Simulation summary

CaF2-type platinum dialuminide
functional: optB88-vdW
average DOS within approximately ±0.4 eV of the Fermi level: 0.382 states/eV per atom

HfZrTi3N5 [I4mm], neutral Ti vacancy (site 1 of 3), 50-atom cell
functional: r²SCAN
average DOS within approximately ±0.4 eV of the Fermi level: 0.369 states/eV per atom

Zr2VMnGe2 [P-4m2], copper incorporated on the manganese sublattice (Cu_Mn), 1 in 4
functional: PBEsol
remark: doubtful
average DOS within approximately ±0.4 eV of the Fermi level: 0.681 states/eV per atom
DOS spin polarization near E_F: 1.42 %
total spin moment m_s of the cell: 2.018 μ_B
largest local magnetic moment (spin contribution): 1.728 μ_B

ZrGaSe [P4/nmm], sulfur incorporated on the selenium sublattice (SSe), 1 in 8
functional: PBEsol
average DOS within approximately ±0.4 eV of the Fermi level: 0.486 states/eV per atom

Ag2Cu [P4/nmm]
functional: r²SCAN
average DOS within approximately ±0.4 eV of the Fermi level: 0.276 states/eV per atom

Nb3S4 [P6_3/m], tellurium incorporated on the sulfur sublattice (TeS) (6-fold site), 1 in 16
functional: HSE06
average DOS within approximately ±0.4 eV of the Fermi level: 0.325 states/eV per atom

ZrTi3C3N [R3m]
functional: HSE06
average DOS within approximately ±0.4 eV of the Fermi level: 0.143 states/eV per atom

CoPtSe4, gallium incorporated on the cobalt sublattice (GaCo) in a sheet, 1 in 6
functional: r²SCAN
average DOS within approximately ±0.4 eV of the Fermi level: 0.746 states/eV per atom